Simulation summary

| formula | space group | functional | remark | result |
|---|---|---|---|---|
| Y3IrGa3 | C2/m | r²SCAN | - | middle principal plasma frequency normalised by the highest 0.69; planar-surface α_s 49 %; visible light transmittance of a film 10 nm thick 31 %; plasmonic figure of merit −ε′/ε″ at 633 nm 0.00; spectral reflectance at 633 nm 47 %; difference in reflectivity between polarization directions at a wavelength of 633 nm 5 points |
| Sc2SnSb | Cmcm | r²SCAN | - | middle principal plasma frequency normalised by the highest 0.65; planar-surface α_s 53 %; visible light transmittance of a film 200 nm thick 0.00 %; plasmonic figure of merit −ε′/ε″ at 555 nm 0.00; spectral reflectance at 555 nm 44 %; difference in reflectivity between polarization directions at a wavelength of 555 nm 2 points |
| Ta4FeGa | P3m1 | r²SCAN | - | middle principal plasma frequency normalised by the highest 0.97; planar-surface α_s 40 %; visible light transmittance of a film 10 nm thick 17.5 %; plasmonic figure of merit −ε′/ε″ at 555 nm 0.00; spectral reflectance at 555 nm 56 %; difference in reflectivity between polarization directions at a wavelength of 555 nm 1 points |
| CaNiRuB2 | C2/c | r²SCAN | - | middle principal plasma frequency normalised by the highest 0.71; planar-surface α_s 50 %; visible light transmittance of a film 10 nm thick 28 %; plasmonic figure of merit −ε′/ε″ at 633 nm 0.00; spectral reflectance at 633 nm 50 %; difference in reflectivity between polarization directions at a wavelength of 633 nm 9 points |
| TiNiSi-type YPdAl | - | r²SCAN | - | middle principal plasma frequency normalised by the highest 0.92; planar-surface α_s 40 %; visible light transmittance of a film 200 nm thick 0.00 %; plasmonic figure of merit −ε′/ε″ at 555 nm 0.23; spectral reflectance at 555 nm 57 %; difference in reflectivity between polarization directions at a wavelength of 555 nm 15 points |
| Co2MnAl | Fm-3m | r²SCAN | - | middle principal plasma frequency normalised by the highest 1; planar-surface α_s 49 %; visible light transmittance of a film 10 nm thick 23 %; plasmonic figure of merit −ε′/ε″ at 532 nm 0.00; spectral reflectance at 532 nm 48 %; difference in reflectivity between polarization directions at a wavelength of 532 nm 0 points |
| Y3MgAl2 | P-3m1 | r2SCAN+rVV10 | - | middle principal plasma frequency normalised by the highest 0.90; planar-surface α_s 45 %; visible light transmittance of a film 10 nm thick 18 %; plasmonic figure of merit −ε′/ε″ at 633 nm 0.00; spectral reflectance at 633 nm 58 %; difference in reflectivity between polarization directions at a wavelength of 633 nm 0 points |
| La2C3 | I-43d | r²SCAN | - | middle principal plasma frequency normalised by the highest 1; planar-surface α_s 47 %; visible light transmittance of a film 10 nm thick 52 %; plasmonic figure of merit −ε′/ε″ at 633 nm 0.43; spectral reflectance at 633 nm 45 %; difference in reflectivity between polarization directions at a wavelength of 633 nm 0 points |
| MnNi6As | Fm-3m | r2SCAN+rVV10 | - | middle principal plasma frequency normalised by the highest 1; planar-surface α_s 37 %; visible light transmittance of a film 10 nm thick 17 %; plasmonic figure of merit −ε′/ε″ at 1550 nm 0.00; spectral reflectance at 1550 nm 67 %; difference in reflectivity between polarization directions at a wavelength of 1550 nm 0 points |
| L21 ScCu2Al | - | r²SCAN | - | middle principal plasma frequency normalised by the highest 1; planar-surface α_s 45 %; visible light transmittance of a film 10 nm thick 39 %; plasmonic figure of merit −ε′/ε″ at 800 nm 0.209; spectral reflectance at 800 nm 61 %; difference in reflectivity between polarization directions at a wavelength of 800 nm 0 points |
| PdGe2 | Pnnm | r2SCAN+rVV10 | - | middle principal plasma frequency normalised by the highest 0.74; planar-surface α_s 42 %; visible light transmittance of a film 10 nm thick 18 %; plasmonic figure of merit −ε′/ε″ at 633 nm 0.00; spectral reflectance at 633 nm 49 %; difference in reflectivity between polarization directions at a wavelength of 633 nm 7 points |
| W2Mn3Si | P6_3/mmc | r²SCAN | - | middle principal plasma frequency normalised by the highest 0.81; planar-surface α_s 40 %; visible light transmittance of a film 200 nm thick 0.00 %; plasmonic figure of merit −ε′/ε″ at 555 nm 0.04; spectral reflectance at 555 nm 58 %; difference in reflectivity between polarization directions at a wavelength of 555 nm 4 points |
| Ti2V3C4 | C2/m | r²SCAN | - | middle principal plasma frequency normalised by the highest 0.92; planar-surface α_s 46 %; visible light transmittance of a film 10 nm thick 26 %; plasmonic figure of merit −ε′/ε″ at 633 nm 0.00; spectral reflectance at 633 nm 51 %; difference in reflectivity between polarization directions at a wavelength of 633 nm 5 points |
| L10 FePd | P4/mmm | r²SCAN | - | middle principal plasma frequency normalised by the highest 0.96; planar-surface α_s 35 %; visible light transmittance of a film 10 nm thick 23 %; plasmonic figure of merit −ε′/ε″ at 633 nm 0.38; spectral reflectance at 633 nm 63 %; difference in reflectivity between polarization directions at a wavelength of 633 nm 8 points |
| Sm2Co3Ga9 | Cmcm | r²SCAN | - | middle principal plasma frequency normalised by the highest 0.96; planar-surface α_s 46 %; visible light transmittance of a film 10 nm thick 17 %; plasmonic figure of merit −ε′/ε″ at 633 nm 0.00; spectral reflectance at 633 nm 55 %; difference in reflectivity between polarization directions at a wavelength of 633 nm 5 points |
| Ta4MoFe | P4/mmm | r²SCAN | - | middle principal plasma frequency normalised by the highest 1; planar-surface α_s 37 %; visible light transmittance of a film 10 nm thick 18 %; plasmonic figure of merit −ε′/ε″ at 633 nm 0.12; spectral reflectance at 633 nm 61 %; difference in reflectivity between polarization directions at a wavelength of 633 nm 3 points |
| ordered Hf0.2Ti0.8Se2 | C2/m | r2SCAN+D4 | only rough, in a semimetal | middle principal plasma frequency normalised by the highest 1 |
| HfNb2C | Cmmm | r²SCAN | - | middle principal plasma frequency normalised by the highest 0.72; planar-surface α_s 42 %; visible light transmittance of a film 200 nm thick 0.00 %; plasmonic figure of merit −ε′/ε″ at 555 nm 0.00; spectral reflectance at 555 nm 52 %; difference in reflectivity between polarization directions at a wavelength of 555 nm 3 points |
| Sc4Zn | I4/mmm | r²SCAN | - | middle principal plasma frequency normalised by the highest 1; planar-surface α_s 46 %; visible light transmittance of a film 10 nm thick 34 %; plasmonic figure of merit −ε′/ε″ at 633 nm 0.01; spectral reflectance at 633 nm 47 %; difference in reflectivity between polarization directions at a wavelength of 633 nm 4 points |
| BaZnSn | P63/mmc | r²SCAN | - | middle principal plasma frequency normalised by the highest 1; planar-surface α_s 55 %; visible light transmittance of a film 10 nm thick 42 %; plasmonic figure of merit −ε′/ε″ at 800 nm 0.00; spectral reflectance at 800 nm 51 %; difference in reflectivity between polarization directions at a wavelength of 800 nm 15 points |
| LaTe3 | Cmcm | r²SCAN | - | middle principal plasma frequency normalised by the highest 0.99; planar-surface α_s 43 %; visible light transmittance of a film 10 nm thick 73 %; plasmonic figure of merit −ε′/ε″ at 633 nm 0.94; spectral reflectance at 633 nm 63 %; difference in reflectivity between polarization directions at a wavelength of 633 nm 55 points |
| Sc2FeSi2 | C2/m | r²SCAN | - | middle principal plasma frequency normalised by the highest 0.88; planar-surface α_s 48 %; visible light transmittance of a film 10 nm thick 29 %; plasmonic figure of merit −ε′/ε″ at 633 nm 0.00; spectral reflectance at 633 nm 50 %; difference in reflectivity between polarization directions at a wavelength of 633 nm 4 points |
| Au3TiTe4 | P-43m | r²SCAN | - | middle principal plasma frequency normalised by the highest 1; planar-surface α_s 65 %; visible light transmittance of a film 10 nm thick 42 %; plasmonic figure of merit −ε′/ε″ at 633 nm 0.00; spectral reflectance at 633 nm 46 %; difference in reflectivity between polarization directions at a wavelength of 633 nm 0 points |
| Nb3C2 | Fddd | r²SCAN | - | middle principal plasma frequency normalised by the highest 0.84; planar-surface α_s 45 %; visible light transmittance of a film 200 nm thick 0.00 %; plasmonic figure of merit −ε′/ε″ at 555 nm 0.00; spectral reflectance at 555 nm 52 %; difference in reflectivity between polarization directions at a wavelength of 555 nm 5 points |
| Ca2Cu3Ga6 | P-62m | r²SCAN | - | middle principal plasma frequency normalised by the highest 0.63; planar-surface α_s 34 %; visible light transmittance of a film 10 nm thick 24 %; plasmonic figure of merit −ε′/ε″ at 633 nm 0.44; spectral reflectance at 633 nm 64 %; difference in reflectivity between polarization directions at a wavelength of 633 nm 1 points |
| Hf4SiN3 | P6_3/mmc | r²SCAN | - | middle principal plasma frequency normalised by the highest 1; planar-surface α_s 32 %; visible light transmittance of a film 10 nm thick 20 %; plasmonic figure of merit −ε′/ε″ at 532 nm 0.78; spectral reflectance at 532 nm 68 %; difference in reflectivity between polarization directions at a wavelength of 532 nm 5 points |
| Ca2RuGe2 | C2/m | r2SCAN+rVV10 | - | middle principal plasma frequency normalised by the highest 0.76; planar-surface α_s 53 %; visible light transmittance of a film 10 nm thick 34 %; plasmonic figure of merit −ε′/ε″ at 633 nm 0.00; spectral reflectance at 633 nm 44 %; difference in reflectivity between polarization directions at a wavelength of 633 nm 17 points |
| RbSn2Sb2 | C2/m | r2SCAN+rVV10 | - | middle principal plasma frequency normalised by the highest 0.46; planar-surface α_s 56 %; visible light transmittance of a film 10 nm thick 32 %; plasmonic figure of merit −ε′/ε″ at 633 nm 0.00; spectral reflectance at 633 nm 45 %; difference in reflectivity between polarization directions at a wavelength of 633 nm 21 points |
| MoRuBe | Ima2 | r2SCAN+rVV10 | - | middle principal plasma frequency normalised by the highest 0.51; planar-surface α_s 38 %; visible light transmittance of a film 10 nm thick 12 %; plasmonic figure of merit −ε′/ε″ at 633 nm 0.00; spectral reflectance at 633 nm 61 %; difference in reflectivity between polarization directions at a wavelength of 633 nm 3 points |
| La5Ni2Cu5 | C2/m | r²SCAN | - | middle principal plasma frequency normalised by the highest 0.82; planar-surface α_s 38 %; visible light transmittance of a film 200 nm thick 0.00 %; plasmonic figure of merit −ε′/ε″ at 555 nm 0.34; spectral reflectance at 555 nm 56 %; difference in reflectivity between polarization directions at a wavelength of 555 nm 6 points |
| Sc5P3 | P63/mcm | r2SCAN+rVV10 | - | middle principal plasma frequency normalised by the highest 0.67; planar-surface α_s 53 %; visible light transmittance of a film 10 nm thick 44 %; plasmonic figure of merit −ε′/ε″ at 633 nm 0.00; spectral reflectance at 633 nm 43 %; difference in reflectivity between polarization directions at a wavelength of 633 nm 1 points |
| Ta2W | I4/mmm | r²SCAN | - | middle principal plasma frequency normalised by the highest 1; planar-surface α_s 37 %; visible light transmittance of a film 10 nm thick 24 %; plasmonic figure of merit −ε′/ε″ at 633 nm 0.00; spectral reflectance at 633 nm 51 %; difference in reflectivity between polarization directions at a wavelength of 633 nm 1 points |